First-principles data

An O atom (bonded to 1 In, 1 Ga and 1 Zn; 3.51 Å from the defect) at an O vacancy (charge 0; the missing O was bonded to 3 In and 1 Zn; nearest metals In at 1.5 Å, In at 2.0 Å, In at 2.4 Å, Zn at 2.5 Å and Zn at 3.1 Å) in amorphous InGaZnO4 was studied in LAK on r2SCAN geometries (remark: such values missed their lab check; a learned potential made the glass), where its electric quadrupole coupling constant C_Q of the O-17 nucleus equals -3.64 MHz.